Simulation summary

- ZrHf3S5Se3 (Pm), sheet, 1 monolayer: r2SCAN+rVV10 (remark: doubtful: it includes the strain energy of another functional's geometry) formation enthalpy -1.69 eV per atom
- IrRu (P-6m2), (11-20) surface plane, 6.8 Å thick: PBE workfunction 4.61 eV
- TiSiC2 (P63mc), (10-10) surface plane, 14.0 Å thick: PBEsol CBM depth below vacuum 4.37 eV
- Ga4PAsSb2 (P1), neutral arsenic-site vacancy, 32-atom host supercell: r²SCAN average outward relaxation of the first-neighbor shell around the defect -0.659 angstrom, largest displacement magnitude among host-lattice atoms 2.494 angstrom
- AlGaN2 (P3m1), neutral interstitial aluminum, 36-atom host supercell: PBEsol largest displacement magnitude among host-lattice atoms 1.154 angstrom
- HfC, (110) film, approx. thickness 10 Å, S instead of the outermost C: LDA workfunction 3.88 eV
- SnSi5C6 (Cm): GFN1-xTB (tight binding) GH 120.1 GPa, aggregate Young's modulus Y (VRH) 298.9 GPa, Poisson's ratio (Hill) 0.244, empirical-model Hv 18.14 GPa
- hcp Y, (10-11) surface plane, 8.2 Å thick: PBE (remark: doubtful: it includes the strain energy of another functional's geometry) surface energy γ 1.00 J m⁻²
- LuCsS2 (R-3m): optB86b-vdW calculated Eg (direct) 2.693 eV
- InAl3As4 (P-43m): GFN1-xTB (tight binding) mixing energy relative to InAs and AlAs in the F-43m structure -196.3 meV/atom
- AgAl (P-3m1), (10-10) surface, 10.3 Å film: r²SCAN calculated bandgap energy 0.00 eV
- rock-salt CsF (Fm-3m): HSE06@PBE calculated bandgap energy 7.52 eV; vs observed: band gap 10.0 eV
- PdSeO3 (P21/m), sheet, 2-layer stack: LDA (remark: doubtful: it includes the strain energy of another functional's geometry) cleavage energy 0.38 J m⁻²
- ZrTiN2 (Pmmn), (010) surface, 8.8 Å film: LDA (VWN) (remark: doubtful: it includes the strain energy of another functional's geometry) surface energy γ 1.71 J m⁻²
- GaAlP2 (P-4m2), Ge substituting for Ga, 1 in 8: PBE (remark: doubtful) substitution energy 1.63 eV
- A-type Y2O3 (P-3m1), (0001) surface, 17.4 Å film: HSEsol valence band maximum below the vacuum level 7.42 eV
- rocksalt BaO (Fm-3m), (001) surface plane, 5.5 Å thick: LDA valence band maximum below the vacuum level 3.30 eV; vs observed: BaO (Fm-3m): ionisation energy 5 eV (photoemission threshold)
- SnZnO3 (C2/m): r²SCAN average electron effective mass 0.27 m_0
- Al3Cu2 (R-3m): SevenNet-0 (machine-learned potential) cell volume per atom 14.2 Å³/atom
- Bi2Ca (Cmcm), (001) surface plane, 6.8 Å thick: r²SCAN mean distance to the closest neighbouring atom 3.237 angstrom, film thickness measured between the outermost atomic centers 4.781 angstrom, minimum nearest-neighbour distance 3.036 angstrom
- AgCo (R-3m), (10-10) surface plane, 5.4 Å thick: PBEsol mean distance to the closest neighbouring atom 2.454 angstrom, film thickness measured between the outermost atomic centers 4.822 angstrom, minimum nearest-neighbour distance 2.280 angstrom
- FeAgAs (P4/nmm), (001) surface plane, 18.0 Å thick: PBEsol (remark: doubtful) mean distance to the closest neighbouring atom 2.435 angstrom, film thickness measured between the outermost atomic centers 15.88 angstrom, minimum nearest-neighbour distance 2.325 angstrom
- Zn3MgCd2O6 (Cm): MACE-MPA-0 (machine-learned potential) formation enthalpy -1.61 eV per atom
- GeSb2Se2Te2 (R-3m): LDA formation enthalpy -0.05 eV per atom